Simulation summary

vdW-DF predicts that TiNbCN in R3m (using the CrNbCN cell parameters) has a density of states within about 0.2 eV of the Fermi level of 0.376 states/eV per atom.

PBE predicts that TaHfN2 in Imm2 has a formation energy of -1.2 eV per atom.